{"compound": "CoGaSn2Te", "space_group": "P4/mmm", "method": "HSE06", "calculated electronic band gap [eV]": 0.00}
{"compound": "CeCm3(PO4)4", "space_group": "Cm", "method": "HSE06", "calculated electronic band gap [eV]": 4.50}
{"compound": "EuU4N5", "space_group": "R-3m", "method": "r²SCAN", "calculated electronic band gap [eV]": 0.00}
{"compound": "MgV4O10", "space_group": "Pmm2", "method": "HSE06", "calculated electronic band gap [eV]": 1.64}
{"compound": "Ba4TiNb3O12", "space_group": "Im-3m", "method": "r2SCAN+U", "calculated electronic band gap [eV]": 0.00}
{"compound": "NiMn2Te6", "space_group": "P-31m", "method": "HSE06", "calculated electronic band gap [eV]": 0.00}
{"compound": "La2AgGeSe5", "space_group": "Cmc21", "method": "HSE06", "calculated electronic band gap [eV]": 0.00}
{"compound": "C5H5Cl2N3", "space_group": "Iba2", "method": "HSE06", "calculated electronic band gap [eV]": 3.66}